First-principles data

formula & symmetry & system & theory & result \\
\hline
rhombohedral indium molybdenum nitride (InMoN$_{2}$) & #166 & - & SCAN+rVV10 & density of states within about 0.2 eV of the Fermi level 0.553 states/eV per atom; mean Fermi velocity 4.064 10⁵ m/s \\
monoclinic MnGeSe$_{4}$ & #12 & in the MnGeS$_{4}$ lattice & rVV10 & density of states within about 0.2 eV of the Fermi level 0.417 states/eV per atom; spin polarisation near the Fermi level -3.04 %; shear modulus (Hill average) 24.25 GPa; Young's modulus (Hill average) 66.56 GPa; largest spin moment on one atom 2.523 μB; Poisson's ratio (Hill average) 0.372 \\